* C₃NbTaW in P3m1, No. 156, [0001] axis strained uniaxially by -2.25%: GGA-PBEsol cell volume per atom 10.6 Å^3/atom